{"compound": "Al2GaB2N5", "space_group": "R3m, rhombohedral", "system": "R3m configuration, 0% heteroatomic pairs", "method": "HSEsol", "calculated bandgap energy [eV]": 3.65}